{"formula": "PbSiCS", "sg": "R3m", "case": "atomically thin sheet, 1-layer", "xc": "r2SCAN", "remark": "doubtful: the differences between the cells may be largely numerical noise or rounding", "electron effective mass [m_0]": 0.23}
{"formula": "HfSSe", "sg": "P3m1", "case": "atomically thin sheet, 3L", "xc": "PBE", "electron effective mass [m_0]": 0.39}
{"formula": "orthorhombic GeS", "case": "atomically thin sheet, 2L", "xc": "PBE", "electron effective mass [m_0]": 0.31}
{"formula": "CsRbPt₃S₄", "sg": "Fmm2", "xc": "PBE", "remark": "doubtful", "electron effective mass [m_0]": 1.11}
{"formula": "chalcopyrite ZnGeP2", "sg": "I-42d", "xc": "r2SCAN+D3(BJ)", "electron effective mass [m_0]": 0.35}
{"formula": "ordered In₀.₅Ga₀.₅Se", "sg": "P3m1", "case": "atomically thin sheet, 2L", "xc": "PBE+D3(BJ)", "electron effective mass [m_0]": 0.14}
{"formula": "Zn₂PI", "sg": "R3m", "case": "atomically thin sheet, 4L", "xc": "rev-vdW-DF2", "electron effective mass [m_0]": 0.16}
{"formula": "ordered NaTa₀.₅Nb₀.₅O₃", "sg": "P4/m", "xc": "PBEsol", "electron effective mass [m_0]": 0.41}
{"formula": "BaPbSr₂Sn₄O₁₂", "sg": "P4/mmm", "xc": "PBE", "electron effective mass [m_0]": 0.19}
{"formula": "BaSrZr2O6", "sg": "Amm2", "xc": "mBJ", "electron effective mass [m_0]": 0.71}
{"formula": "ordered Sn₀.₅Ge₀.₅TiO₄", "sg": "Pmmm", "xc": "AM05", "electron effective mass [m_0]": 0.42}
{"formula": "SnHfO₃", "sg": "R3̄", "case": "atomically thin sheet, 2L", "xc": "rev-vdW-DF2", "electron effective mass [m_0]": 0.99}
{"formula": "GaSe", "sg": "C2/m", "case": "sheet, 2 layers", "xc": "r2SCAN", "electron effective mass [m_0]": 0.33}
{"formula": "ordered CuIn₀.₅Ga₀.₅O₂", "sg": "P3̄m1", "xc": "PBE", "electron effective mass [m_0]": 0.45}
{"formula": "B4P3N", "sg": "P-43m", "xc": "PBEsol", "electron effective mass [m_0]": 0.44}
{"formula": "K₂NaAu₃Sb₂", "sg": "R3̄m", "xc": "PBEsol", "electron effective mass [m_0]": 0.28}
{"formula": "Mg₂CdHg₃Te₆", "sg": "C2", "xc": "PBEsol", "electron effective mass [m_0]": 0.04}
{"formula": "Sc₂Te₃", "sg": "R3̄m", "case": "atomically thin sheet, 2L", "xc": "PBE+D3(BJ)", "remark": "doubtful: the gap is so narrow that the bands may be inverted", "electron effective mass [m_0]": 0.45}
{"formula": "ScIn₂AlGa₂N₆", "sg": "Cm", "xc": "rev-vdW-DF2", "electron effective mass [m_0]": 0.17}
{"formula": "NiTiCl₆", "sg": "R3", "xc": "PBE+D3(BJ)", "remark": "doubtful", "electron effective mass [m_0]": 6.44}
{"formula": "ordered W₀.₅Mo₀.₅Se₂", "sg": "C2/m", "case": "atomically thin sheet, 2L", "xc": "vdW-DF-C09", "electron effective mass [m_0]": 0.49}
{"formula": "Mg₂CdZn₃O₆", "sg": "P31m", "xc": "PBEsol", "electron effective mass [m_0]": 0.21}
{"formula": "ordered Mg₀.₇₅Zn₀.₂₅O", "sg": "Cmmm", "xc": "BLYP+D3", "electron effective mass [m_0]": 0.31}
{"formula": "ordered NaAl₀.₅Ga₀.₅F₄", "sg": "Amm2", "xc": "PBEsol", "electron effective mass [m_0]": 0.61}